{"compound": "clean (0001) surface of ruthenium", "system": "surface Ru atom (bonded to 9 Ru, and to Al of the adsorbate; level with the adsorbate-free surface's top heavy atom; one of 3 alike) beside reacted AlMe3 (split into CH3Al (on Ru) and 2 × CH3 (on Ru)), at a coverage of 0.99/nm²", "method": "r²SCAN on r²SCAN+rVV10 geometries", "remark": "other products may be lower", "ground-state Bader charge of Ru [e]": -0.46, "Bader charge on core-ionised Ru, counting the hole's positive charge [e]": -0.67}